Simulation summary

single copper adatom on copper (100) with iridium on a quarter of the top-layer lattice sites / r2SCAN+rVV10 (remark: not checked against measurements; the adatom is partly embedded, or the surface buckles under it; the added element's arrangement is assumed) / hopping diffusion barrier in the easiest direction 0.474 eV
single Ru adatom on a pseudomorphic Rh monolayer on Ru(0001) / RPBE (remark: not checked against measurements; the added element's arrangement is assumed) / hopping diffusion barrier in the easiest direction 0.208 eV
lone In ad-atom on Mo(110) / r2SCAN+rVV10 (remark: this method missed its lab check on barriers) / hopping diffusion barrier in the easiest direction 0.287 eV